Simulation summary

At the rev-vdW-DF2//r2SCAN+rVV10 level, Si$_{2}$Cl$_{6}$ on an a-InGaZnO$_{4}$ surface with an OH density of 6.9 nm⁻² (coverage 0.86 per nm², reacted: split into Si2Cl5 (on O) and Cl (on Ga), 1 Si-Cl bond opened) (remark: not checked against measurements; one small patch, and a learned potential made the glass; the surface is metastable, as it has a lower form; other products may be lower) shows a reactive chemisorption energy, gas-phase reference (negative = exothermic) of -2.12 eV.
According to r2SCAN+rVV10, TaF$_{5}$ adsorbate on the (0001) surface of α-quartz SiO$_{2}$ with a geminal silanol coverage of 9.7 per nm² (undissociated, 0.70 molecules/nm²) has an adsorbate net charge from Bader analysis of -0.09 e and a vacuum level shift ΔE$_{vac}$ due to adsorption of 0.35 eV.